hydroxylated (-111) face of monoclinic-phase HfO2 bearing 2.3 terminal and 2.3 bridging OH groups per square nanometer, surface Hf atom (bonded to 6 O, and to Br of the adsorbate; 2.0 Å below the adsorbate-free surface's top heavy atom) beside reacted HBr (split into Br (on Hf) and H (on O)), surface coverage 0.76 nm⁻² by PBEsol ΔSCF on r²SCAN+rVV10 geometries (remark: its lab check passed, but had no case like this; its calibration, in a metal, may not carry over; other products may be lower; less sure for a transition metal in a compound) => Hf 4f7/2 core ionization energy (relative to the vacuum level of the surface with no adsorbate, calibrated using one experimental peak) 21.11 eV